* PtCoFe$_2$ (space group I4/mmm, tetragonal): r2SCAN meta-GGA (remark: doubtful: it includes the strain energy of another functional's geometry) ΔE$_f$ -0.13 eV per atom
* Al$_3$WTi$_2$Sc$_2$ (space group I$\bar{4}$m2, tetragonal): DFT (PBEsol) ΔE$_f$ -0.30 eV per atom
* Ni$_6$VGe$_6$ (space group P6/mmm, hexagonal): DFT (PBEsol) ΔE$_f$ -0.32 eV per atom
* Ti10Zn8GaGe (space group I4/mmm): r2SCAN+SOC ΔE$_f$ -0.28 eV per atom
* Ca$_2$SiS$_4$ (calcium thiosilicate) (space group P2$_1$/m, monoclinic): MS-B86bl ΔE$_f$ -1.50 eV per atom
* InKSe (space group Cmcm, orthorhombic): PET-MAD-S 1.6 (machine-learned potential) ΔE$_f$ -0.99 eV per atom
* HgZnCdMgSe$_4$ (space group Pmm2, orthorhombic): r2SCAN meta-GGA ΔE$_f$ -0.82 eV per atom
* Au$_5$Si (space group Amm2, orthorhombic): r2SCAN meta-GGA ΔE$_f$ 0.14 eV per atom
* Cu3Al5 (space group C2/m): r2SCAN meta-GGA ΔE$_f$ -0.11 eV per atom
* Al$_2$PdPt$_3$Y$_2$ (space group P3m1, trigonal): revTPSS (remark: doubtful: it includes the strain energy of another functional's geometry) ΔE$_f$ -1.07 eV per atom
* Ti$_3$VS$_4$Te$_4$ (space group P3m1, trigonal): DFT (PBEsol) (remark: doubtful: it includes the strain energy of another functional's geometry) ΔE$_f$ -0.93 eV per atom
* scheelite lutetium niobate: BLYP (remark: doubtful: it includes the strain energy of another functional's geometry) ΔE$_f$ -3.29 eV per atom
* monoclinic K₂Hg₂STeSe (space group #8): r2SCAN meta-GGA (remark: doubtful: it includes the strain energy of another functional's geometry) ΔE$_f$ -0.75 eV per atom
* Pb$_2$AgAu$_2$Ni$_3$ (space group Amm2, orthorhombic): r2SCAN meta-GGA ΔE$_f$ 0.21 eV per atom
* AlCs$_2$H$_5$ (space group P4/mmm, tetragonal): HSE06 hybrid DFT (remark: doubtful: it includes the strain energy of another functional's geometry) ΔE$_f$ -0.27 eV per atom
* LaAuSbBi (space group Pmm2, orthorhombic): DFT (PBEsol) ΔE$_f$ -0.74 eV per atom
* Fe2Co3MnNi2 (space group Cmmm): DFT (PBEsol) (remark: not the ground state) ΔE$_f$ 0.03 eV per atom
* Mo$_4$Te$_5$S$_3$ (space group Cm, monoclinic): r2SCAN meta-GGA (remark: doubtful: it includes the strain energy of another functional's geometry) ΔE$_f$ -0.53 eV per atom
* VHfTaTe6 (space group R3): r2SCAN+D3(BJ) (remark: doubtful: it includes the strain energy of another functional's geometry) ΔE$_f$ -0.60 eV per atom
* PdPtBa$_2$Si$_4$ (space group Amm2, orthorhombic): r2SCAN meta-GGA ΔE$_f$ -0.69 eV per atom
* Al$_2$Cd$_2$O$_5$ (space group R3m, rhombohedral): DFT (PBEsol) ΔE$_f$ -2.01 eV per atom
* Zr$_3$SrBa$_2$O$_9$ (space group Cmm2, orthorhombic): SCAN (remark: doubtful: it includes the strain energy of another functional's geometry) ΔE$_f$ -3.67 eV per atom
* ReCsF$_6$ (space group R$\bar{3}$, rhombohedral): optB86b-vdW (remark: doubtful: it includes the strain energy of another functional's geometry) ΔE$_f$ -2.46 eV per atom
* In$_4$Ag$_3$Ni$_5$ (space group P3m1, trigonal): r2SCAN meta-GGA ΔE$_f$ 0.04 eV per atom
* AgPd$_2$Eu$_2$ (space group C2/c, monoclinic): MACE-MPA-0 (machine-learned potential) ΔE$_f$ -0.61 eV per atom
* Ni$_2$Ir$_3$GeSi$_4$ (space group Amm2, orthorhombic): BLYP (remark: doubtful: it includes the strain energy of another functional's geometry) ΔE$_f$ -0.10 eV per atom
* BiCu$_2$Sr$_2$Sb (space group P$\bar{4}$m2, tetragonal): r2SCAN+SOC ΔE$_f$ -0.57 eV per atom
* Sn$_5$In$_3$ (space group Pmmm, orthorhombic): DFT (PBEsol) ΔE$_f$ -0.01 eV per atom
* Hf3Au5 (space group P4/mmm): r2SCAN meta-GGA ΔE$_f$ -0.58 eV per atom
* AgCaAs (space group P$\bar{6}$m2, hexagonal): SCAN (remark: doubtful: it includes the strain energy of another functional's geometry) ΔE$_f$ -0.82 eV per atom
* Cu$_3$PSe$_4$ (copper selenophosphate) (space group I$\bar{4}$2m, tetragonal): vdW-DF3-opt1 ΔE$_f$ -0.12 eV per atom
* Ta$_3$NbB$_4$ (space group Pmm2, orthorhombic): RPA@r2SCAN ΔE$_f$ -0.86 eV per atom